Simulation summary

PBE0 gives LiMg₂IO₆ (R3) an Eg^PBE0 of 5.69 eV.

PBE0 gives Ca₂Ti₃O₈ (C2/m) an Eg^PBE0 of 5.17 eV.

PBE0 gives o-hafnium(IV) oxide (Pca2₁) an Eg^PBE0 of 6.85 eV. In the lab, HfO2 (amorphous) shows a band gap of 5.7 eV (electron energy loss spectroscopy).